{"formula": "rhombohedral Ag2RbSbCl6", "sg": "R3, No. 146", "xc": "r2SCAN+rVV10", "energy above hull (E_hull) [meV atom⁻¹]": 48, "E_coh [eV/atom]": 2.93, "ρ_calc [g cm⁻³]": 3.83, "energy of formation including the spin-orbit interaction [eV/atom]": -1.138}